Calculated properties

r2SCAN meta-GGA gives Ca4Zr3TiV8O32 in I-42m (no spin) a volume of 12.4 A^3/atom.
r2SCAN meta-GGA gives 1:2 ordered perovskite barium calcium niobate a clamped-ion permittivity ε<sub>∞</sub> computed with the r2SCAN functional of 4.41.
r2SCAN meta-GGA predicts that Rh<sub>16</sub>W<sub>7</sub>O<sub>44</sub>(ClO<sub>4</sub>) in Fmmm (remark: the magnetic order is undecided) has a magnetic moment per atom of 0.03 μB/atom.
HSE06 hybrid DFT gives orthorhombic Sr<sub>2</sub>ScGaO<sub>5</sub> a theoretical E<sub>g</sub> of 4.53 eV.
r2SCAN meta-GGA predicts that wurtsalt ZnZrN<sub>2</sub> (remark: no self-trapped carrier was found) has an energy gain upon hole self-trapping of 0.00 eV.
PET-MAD gives a (0 1 0)-oriented surface of post-perovskite calcium iridate a non-dissociative H<sub>2</sub> adsorption energy for structures optimised and evaluated with a machine-learning interatomic potential of -0.12 eV.
r2SCAN meta-GGA predicts that a (01-12)-oriented surface of MgNi<sub>6</sub>Si<sub>4</sub> in R-3m (spin-paired calculation) has a surface energy per unit area of 1.41 J/m².
HSE06 hybrid DFT predicts that Mg<sub>2</sub>CdSe<sub>3</sub> in Cmc2<sub>1</sub> has a theoretical E<sub>g</sub> of 2.98 eV.
r2SCAN meta-GGA predicts that AgZn<sub>2</sub>BO<sub>4</sub> in I-4 has a density of 6.16 g/cc, an energy relative to competing phases of 141 meV/atom and a cohesive energy (E<sub>coh</sub>) of 4.46 eV/atom.
r2SCAN meta-GGA gives a neutral Hg vacancy in CaHgO2 in R-3m (Hg-rich) a defect formation energy of 3.53 eV.
HSE06 with spin-orbit coupling predicts that MgHg<sub>2</sub>CdTe<sub>4</sub> in I-42m has a theoretical E<sub>g</sub> of 0.82 eV.
DFT (PBEsol) predicts that a (0 0 1)-oriented surface of rhodium monoarsenide in Pnma has an electron work function of 4.74 eV.
r2SCAN meta-GGA predicts that Pd<sub>6</sub>Au<sub>2</sub>Al in C2/m has an enthalpy of formation of -0.34 eV/atom.
r2SCAN meta-GGA gives a (0001)-oriented surface of BiTa<sub>7</sub>O<sub>19</sub> in P-6c2 a ΔE_H* (anion site) of -0.13 eV.
r2SCAN+U+rVV10 gives zinc tungstate in P2/c a shear modulus of 61 GPa and a Young's modulus E of 165 GPa.
r2SCAN meta-GGA predicts that NbIr in Pmma has an enthalpy of formation of -0.59 eV/atom.